When the gas-phase abstraction Sc(Me-amd)3 + OH → Sc(CH3NC(CH3)NCH2)(Me-amd)2 + H2O (Me-amd: N,N'-dimethylacetamidinate) is calculated with r²SCAN-D4//ωB97X-D3(BJ) (remark: the same calculation in ωB97M-V missed its lab check on transition metals' reaction enthalpies), the enthalpy of reaction at 298 K is -142.2 kJ/mol.
When Rh_i in 4H-SiC (4H polytype, charge +2, spin 1/2, about Cs symmetry, nucleus: Rh with 6 C at 2.16 to 2.32 Å and 5 Si at 2.16 to 2.63 Å, part of the defect and with the most spin) is calculated with DD-PBE0 on HSE06 geometries (remark: transition-metal guests' couplings missed their lab check; the orbital term is left out, and may be large), the ¹⁰³Rh isotropic hyperfine coupling constant A_iso is 34.9 MHz and the anisotropic ¹⁰³Rh hyperfine constant b (A∥ = a + 2b) is -17.8 MHz.
We ran HSE06 ΔSCF on r²SCAN+rVV10 geometries on an O atom (bonded to C and Si, and to Zr of the surface; accepting an H bond from O) of intact adsorbed SiMe3(OEt) on hydroxylated m-ZrO2(-111) at a bridging OH coverage of 4.5 nm⁻² (coverage 0.75 per nm²) (remark: not checked against measurements; a bond of the surface opens) and found that its core-level O 1s binding-energy shift (relative to O bonded to C and Si in gaseous SiMe3(OEt)) is 0.38 eV.
When SiH2I2 on Ni/Si-terminated NiSi(111) with 7.8 preadsorbed Ni atoms/nm² (1.16 nm² cell) is calculated with rev-vdW-DF2 (remark: this method missed its lab check on clean surfaces; the surface itself rearranges; an adsorbate has partly split; an adsorbed state may be short-lived; it may split as it lands), the adsorption energy E_ads (negative = bound) is -3.72 eV.